{"formula": "adsorbate-free Ge(001)-(2×1) strained biaxially by −1.5% in the surface plane", "case": "reaction SiH3CH3(g) → SiH2CH3* + H* (dissociative adsorption) at the two atoms of one dimer (bare Ge and bare Ge), 2.48 nm² surface cell", "xc": "RPBE//r2SCAN+rVV10", "remark": "r2SCAN+rVV10 missed its lab check on barriers", "activation barrier relative to the adsorbed state [eV]": 0.64, "energy of the transition state above the separated reactants [eV]": 0.84, "activation energy of the reverse reaction [eV]": 1.57, "effective energy barrier (largest climb from any state to any later state on the path) [eV]": 0.84}
{"formula": "amorphous SiO2 with 4.1 OH per nm²", "case": "etch step (*O)Si(OH)3 + H2O(g) → *OH + Si(OH)4(g) (H2O breaking the last Si-O back bond, with a neighbouring group of the surface as the proton's relay; once the site has reacted with 1 H2O), at a site where one Si atom starts bonded to O at 1.61, O at 1.62, O at 1.63, O at 1.64 Å, 1.45 nm² cell", "xc": "ωB97M-V//r2SCAN+rVV10 with a CCSD(T) cluster correction", "remark": "r2SCAN+rVV10 missed its lab check on barriers; a higher saddle may lie on the way; one patch of a glass that a learned potential made; one site of one small amorphous model; the surface is metastable, as it has a lower form", "activation barrier relative to the adsorbed state [eV]": 1.55, "overall energy barrier, desorption included (largest energy rise from any state to any later state) [eV]": 1.55}